| Crystal | Symmetry | Case | Functional | Remark | Result |
|---|---|---|---|---|---|
| amorphous SiO2 on amorphous InGaZnO4 | - | O atom (bonded to 1 H at 1.01 Å, 1 Ga at 1.97 Å and 2 In at 2.17 to 2.42 Å; bonded to the added H; 4.1 Å into the amorphous InGaZnO4 from the interface) at Sn on Ga's site with added H (charge +2; 3.1 Å into the amorphous InGaZnO4 from the interface) in a stack | HSE06 ΔSCF | atoms' shifts narrowly missed their lab check; one small model of the interface | O 1s CLS vs. the same atom with the defect absent 2.35 eV |
| non-crystalline InGaZnO4 | - | O atom (of a hydroxyl; neighbours In at 2.19 Å (which has 6 O), In at 2.27 Å (5 O); H at 0.981 Å; 0.98 Å from the defect) at interstitial H (charge -1; as a hydroxyl; nearest metals Ga at 2.4 Å, In at 2.5 Å, In at 2.7 Å, In at 2.9 Å and In at 3.1 Å) | LAK ΔSCF on r2SCAN geometries | a learned potential made the glass; metals trap two of the electrons, and in HSE06 such forms are almost never as stable as charge +1; includes a lasting rearrangement of the glass; without the cell's charged background, about 0.2 eV higher per unit of positive charge | O 1s BE shift vs. mean O BE of the defect-free film 1.17 eV |
| Si0.5Ge0.5(100)-2×1 with 1 ML of H (one on every dimer atom) | - | O atom (in C2H5O2; bonded to C, and to Si of the surface) of reacted acetic acid (turned into C2H5O2 (with H from the slab, on Si)), at a coverage of 0.82/nm² | r2SCAN ΔSCF on r2SCAN+rVV10 geometries | not checked against measurements; one random arrangement of the alloy; other products may be lower | O 1s binding energy shift relative to O bonded to C in gas-phase AcOH -1.77 eV; initial-state part of BE(O 1s) − BE(1s of C-bonded O in AcOH gas) 0.77 eV; electronic relaxation part of the oxygen 1s XPS shift, referenced to O attached to C in AcOH vapour -2.54 eV |
| α-aluminum(III) oxide | - | Rh interstitial defect (Rh_i), charge -1, atom: O with 4 Al at 1.85 to 2.33 Å, 1 Rh at 2.00 Å and 2 O at 2.17 to 2.34 Å, part of the defect | PBEsol ΔSCF on r2SCAN geometries | such values missed their lab check | change in oxygen 1s binding energy from its perfect-crystal value -1.49 eV |
| amorphous In-Ga-Zn oxide (In:Ga:Zn = 2:1:1) | - | O atom (neighbours Ga at 1.84 Å (which has 4 O), Zn at 2.01 Å (4 O), In at 2.10 Å (5 O); 2.46 Å from the defect) at an O vacancy (charge +2; the missing O was bonded to 2 In and 1 Zn; nearest metals In at 2.2 Å, Zn at 2.4 Å, In at 2.4 Å, In at 3.1 Å and Zn at 3.2 Å) | r2SCAN ΔSCF | not checked against measurements; a learned potential made the glass; without the cell's charged background, about 0.2 eV higher per unit of positive charge | O 1s BE shift vs. mean O BE of the defect-free film 0.22 eV |
| amorphous InGa3Zn2O8 capped with amorphous Al2O3 | - | O atom (bonded to 1 Ga at 1.89 Å, 1 Zn at 1.93 Å and 1 W at 1.97 Å; bonded to the added W; 1.9 Å into the amorphous InGa3Zn2O8 from the interface) at W on Ga's site with added H (charge +3; spin moment 1 μB; 2.7 Å into the amorphous InGa3Zn2O8 from the interface) in a stack | HSE06 ΔSCF | atoms' shifts narrowly missed their lab check; one small model of the interface; the mean of any spin-split line; includes a wider rearrangement of the stack; a lower structure may be missing | O 1s binding energy shift relative to the average inside the defect-free amorphous InGa3Zn2O8 1.45 eV |
| beta-gallium sesquioxide | C2/m | H interstitial defect (H_i), charge +1, atom: O with 1 H at 1.07 Å, 3 Ga at 1.93 to 2.12 Å and 1 O at 2.46 Å, 1.1 Å from the defect | PBEsol ΔSCF on r2SCAN geometries | such values missed their lab check; r2SCAN's shift here is over 25% off that measured for like bonds | O 1s core-level shift relative to the same site in the perfect crystal 1.88 eV; O 1s core-level shift with respect to the site-averaged pristine bulk value 1.99 eV |
| non-crystalline In–Ga–Zn oxide with [In]:[Ga]:[Zn] = 4:1:1 | - | hydroxyl's O at interstitial H (charge -1; with two electrons trapped on metals) | LAK ΔSCF on r2SCAN geometries | a learned potential made the glass; without the cell's charged background, about 0.2 eV higher per unit of positive charge; some sites may ionize in a larger cell; some sites aren't minima in HSE06; some sites include a lasting rearrangement of the glass; most sites are probably less stable than at charge +1 | average O 1s BE shift for the 3 sites with 1 In and 1 Ga nearest neighbors (vs. the O mean in the defect-free film) 1.60 eV |
| amorphous GaZnO_x (Ga/Zn = 2/1) | - | O atom (neighbours Ga at 1.86 Å (which has 4 O), Zn at 1.99 Å (4 O), Zn at 2.00 Å (4 O), Zn at 2.09 Å (4 O)), quenched structure 1, no defects | HSE06 ΔSCF on r2SCAN geometries | not checked against measurements; a learned potential made the glass | O 1s BE shift vs. mean O BE of the defect-free film 0.00 eV |
| non-crystalline In–Ga–Zn oxide with [In]:[Ga]:[Zn] = 2:1:2 | - | O atom (neighbours In at 2.08 Å (which has 4 O), In at 2.10 Å (6 O), In at 2.12 Å (6 O); 3.67 Å from the defect) at interstitial H (charge -1; as H on metal; nearest metals In at 1.8 Å, Zn at 1.8 Å, In at 3.0 Å, Zn at 3.1 Å and Zn at 3.2 Å) | LAK ΔSCF on r2SCAN geometries | not checked against measurements; a learned potential made the glass; usually not the lowest form at this charge; without the cell's charged background, about 0.2 eV higher per unit of positive charge | O 1s BE shift vs. mean O BE of the defect-free film -0.56 eV |
| non-crystalline In–Ga–Zn oxide with [In]:[Ga]:[Zn] = 1:2:1 | - | O atom (of a hydroxyl; neighbours Ga at 1.90 Å (which has 4 O), Ga at 1.97 Å (5 O); H at 0.971 Å; 0.97 Å from the defect) at interstitial H (charge +1; as a hydroxyl; nearest metals Ga at 2.4 Å, Ga at 2.4 Å, Zn at 2.4 Å, Ga at 2.7 Å and Zn at 2.8 Å) | HSE06 ΔSCF on r2SCAN geometries | a learned potential made the glass; without the cell's charged background, about 0.2 eV higher per unit of positive charge | O 1s BE shift vs. mean O BE of the defect-free film 2.02 eV |
| non-crystalline In–Ga–Zn oxide with [In]:[Ga]:[Zn] = 2:2:1 | - | O atom (neighbours In at 2.09 Å (which has 5 O), In at 2.11 Å (5 O), Ga at 2.14 Å (5 O), In at 2.19 Å (6 O); 3.52 Å from the defect) at interstitial H (charge -1; as H on metal; nearest metals In at 1.9 Å, In at 2.0 Å, Zn at 2.5 Å, Ga at 2.7 Å and Zn at 3.1 Å) | LAK ΔSCF on r2SCAN geometries | not checked against measurements; a learned potential made the glass; usually not the lowest form at this charge; includes a lasting rearrangement of the glass; without the cell's charged background, about 0.2 eV higher per unit of positive charge | O 1s BE shift vs. mean O BE of the defect-free film 0.04 eV |